Q: What does DFT (PBEsol) give for cubic RbTaF6 in Fm-3m (-1% uniaxial strain along [001])?
A: The E(ε) − E(0) is 0.291 meV per atom and the tension-positive uniaxial stress is -0.375 GPa.

Q: What does HSE06 hybrid DFT give for Ti2Rh2Co3Ni in Fmmm (+2.4% uniaxial strain along [001])?
A: The lowest optical phonon frequency at Γ (imaginary shown as negative) is 107.6 cm-1.

Q: What does r²SCAN+SOC give for V4Ge3Sn in R3m?
A: The E_form is 0.09 eV atom⁻¹.

Task: estimate the r2SCAN meta-GGA result for monoclinic As2STeSe in P2/m.
Answer: theoretical E_g^dir 0.557 eV

Q: What does DFT (PBEsol) give for cubic LiZrPtGa in F-43m?
A: The E_form is -0.87 eV atom⁻¹.

Task: estimate the PBEsol+D3 result for Ga2AlP2Bi in I-4m2.
Answer: theoretical bandgap energy 0.00 eV

Q: What does DFT (PBEsol) give for rhombohedral ScInO3 in R-3?
A: The static relative permittivity is 16.1.

Task: estimate the HSE06 hybrid DFT result for rhombohedral Hf2Mn3Ga in R-3m (+1% biaxial strain in the (0001) plane).
Answer: density of electronic states g(E) within roughly 0.2 eV on either side of the Fermi level 0.474 states/eV per atom, E(ε) − E(0) 3.554 meV per atom and average in-plane normal stress (+ tensile, − compressive) 3.932 GPa